Ni5Si, thin (010)-oriented layer, thickness ≈ 11 Å, Cu substituted for the outermost Ni; HSE06; work function: 4.23 eV
ordered CdS0.6Se0.4 in Imm2, (010)-oriented surface, d_slab = 10.5 Å; HISS; computed smallest direct gap: 2.688 eV
AgCu5 in Cmmm, (010)-oriented surface, d_slab = 16.4 Å; r2SCAN; mean distance to the nearest neighbour: 2.558 Å; distance between the film's outermost nuclei: 14.65 Å; shortest distance between two atoms: 2.507 Å
HfNb2Ge, thin (001)-oriented layer, slab thickness of about 8 Å, indexed in the ordered cell, Nb atoms nearest the surface replaced with Zr; HSE06; work function: 4.05 eV
FeRh4AuGa2 in P4/mmm, neutral Va_Ga (next to 4 Au and 8 Rh), 32-atom supercell, referenced to the pure elements; r2SCAN (remark: doubtful: it includes the strain energy of another functional's geometry); formation energy: 2.84 eV
CaMgGa2 in P4/mmm, Pb_Ga, substituted fraction x = 1/16; HSE12; density of states within about 0.4 eV of the Fermi level: 0.281 states/eV per atom
CdNiC2O6 in R-3, neutral Va_Cd, supercell of 40 atoms; LDA; net spin moment of the cell: 6.009 μB; largest spin moment on one atom: 1.502 μB
Bi4STe2Se3 in Cm; LDA; computed band gap: 0.48 eV